{"compound": "AgPS₄Zn", "space_group": "Pna2₁", "system": "Al-for-Zn substitution", "method": "r2SCAN with HSE06 band edges", "remark": "further charges may be stable", "(+1/−1) defect level above the top of the valence band [eV]": 2.45, "(+1/−1) defect level below the bottom of the conduction band [eV]": 0.95, "(−1/−3) defect level above the top of the valence band [eV]": 3.17, "(−1/−3) defect level below the bottom of the conduction band [eV]": 0.22}
{"compound": "O₇P₂Pt", "space_group": "P2₁/c", "system": "(001) face, terminated by half a layer of O over O, P, PO₂, half a layer of O and O, from the bulk band edges", "method": "hybrid DFT (HSE06)", "CBM depth below vacuum [eV]": 8.04}